Computed values

We ran ωB97X-D3(BJ) on gaseous OCH2CF3 (name: 2,2,2-trifluoroethoxyl radical) and found that its C–O bond length is 1.358 Å, its C–H bond length is 1.102 Å, its d(C–C) is 1.527 Å and its C–F bond length is 1.347 Å.

When gaseous OPh⁺ (singlet, cation of: phenoxyl radical) is calculated with ωB97X-D3(BJ), the C–O bond length is 1.205 Å, the minimum bond length d_min(C–C) is 1.352 Å, the bond length r_max(C–C) is 1.494 Å, the r_min(C–H bond) is 1.083 Å and the longest C–H bond length is 1.088 Å.